Computed values

Within detailed balance with unit sticking on rev-vdW-DF2, adsorbed MoO2I2 on Mo(110) (remark: this method missed its lab check on binding energies) is found to have a log10 of the thermal desorption rate constant k_des in s⁻¹ at 200 °C of -47.5, a log10 of the thermal desorption rate constant k_des in s⁻¹ at 300 °C of -36.0 and a log10 of the thermal desorption rate constant k_des in s⁻¹ at 400 °C of -27.9.